Computed values

Calculations on the sublimation Fe2(hmds)2(NHtBu)2(s) → Fe2(hmds)2(NHtBu)2(g) (molecular crystal, space group P21/c, 2 formula units per primitive cell, an ordered model of a disordered crystal) with r2SCAN+rVV10//rev-vdW-DF2 (remark: the same calculation in rev-vdW-DF2 missed its lab check on differences between like compounds; the crystal's bond lengths may be wrong, to judge by measurements) yield an energy of sublimation in the static-lattice approximation of 144.1 kJ mol⁻¹ and a Δ_subH at 298 K (approximated by static Δ_subE − 2RT) of 139.1 kJ mol⁻¹.